DFT results

r2SCAN meta-GGA predicts that MgPt2Al (space group P4/mmm) has a cell volume per atom of 15 Å3/atom.
r2SCAN+rVV10 predicts that FrCuZrSe3 (space group Cmcm) has a cell volume per atom of 27 Å3/atom.
r2SCAN meta-GGA predicts that thiospinel NiFe$_{2}$S$_{4}$ has a cell volume per atom of 15 Å3/atom.
r2SCAN+rVV10 gives needle-like SrHfSe3 (space group Pnma) a cell volume per atom of 26 Å3/atom.